Relaxed structures from a DFT study of the aqueous cleavage of the Si-Si bond of SiH2(SiH3)-SiH3 (a cluster model of silicon) by water; no further explicit waters

They can include metastable forms and fragments. Learned potentials proposed many of the starting structures.

The reactants' complex (10 H, 1 O and 3 Si atoms, singlet), relaxed in B3LYP-D4 in a continuum of water:
14
pbc="F F F"
Si -1.161 -1.797 -0.018
Si 0.521 -0.532 1.021
Si -0.063 1.741 1.066
O 1.035 0.456 -2.766
H -1.45 -1.263 -1.374
H -0.757 -3.223 -0.148
H -2.41 -1.734 0.788
H 1.802 -0.694 0.279
H 0.726 -1.027 2.41
H -0.194 2.249 -0.327
H 0.967 2.553 1.767
H -1.365 1.928 1.758
H 1.757 0.178 -2.182
H 0.592 1.163 -2.273

The products' complex (10 H, 1 O and 3 Si atoms, singlet), relaxed in B3LYP-D4 in a continuum of water:
14
pbc="F F F"
Si -1.691 -1.025 0.108
Si -0.584 0.234 1.76
Si 1.493 0.78 -1.848
O 0.823 -0.499 2.276
H -2.178 -2.312 0.673
H -2.856 -0.262 -0.416
H -0.779 -1.332 -1.027
H -0.305 1.605 1.254
H -1.421 0.341 2.98
H 0.162 1.423 -1.73
H 1.452 -0.261 -2.903
H 2.511 1.803 -2.196
H 1.851 0.153 -0.551
H 1.521 -0.649 1.619
